HSE06 hybrid DFT predicts that a normal Si–Si bond plus one extra S atom near the interface of SiO2 with Si0.5Ge0.5(001) pseudomorphically strained to Si (1.6 Å into the Si0.5Ge0.5 from interface 1) (remark: one site in one model; shallow levels aren't counted) has a stable charge across the gap of Si0.5Ge0.5 of 0.00 e.